Calculations on a free-standing (101) film of 6 cation layers cut from tetragonal (P42/nmc) ZrO2 (indexed on a 3.6 × 3.6 × 5.2 Å cell, with 2 H2O taken up on each face, doped with 2 Gd for Zr and 1 O vacancy per 45 Å² cell, dopants in the outermost cation layer) with r2SCAN+rVV10 (remark: this method missed its lab check) yield a dopant segregation energy ΔE_seg from the slab centre (negative when favoured) of -0.645 eV per Gd. Calculations on a free-standing (010) film of 6 cation layers cut from polar orthorhombic (Pca21) Hf0.5Zr0.5O2 (polar axis c, Hf and Zr in alternate planes, 2×1 cell, bare, doped with 2 Gd for Hf and 1 O vacancy per 53 Å² cell, dopants in the second cation layer) with PBEsol on r2SCAN+rVV10 geometries (remark: the same calculation in r2SCAN+rVV10 missed its lab check; includes a move of the O vacancy to the surface; the doped film is only metastable with the dopants in the middle; includes a rearrangement of a face with the dopants in the middle) yield a dopant segregation energy ΔE_seg from the slab centre (negative when favoured) of 0.066 eV per Gd.